First-principles data

| Formula | Space group | Method | Result |
|---|---|---|---|
| monoclinic Rh3CrO6 | #14 | r2SCAN+U | calculated minimum direct band gap 1.01 eV |
| triclinic Sc2HgSiO6 | #2 | r2SCAN+rVV10 | ΔHf -2.97 eV atom⁻¹ |
| cubic Fe3Nb5 | #229 | r²SCAN | average volume per atom 15.6 Å3/atom |
| triclinic V3MnO6 | #1 | r2SCAN+U | average volume per atom 10.3 Å3/atom |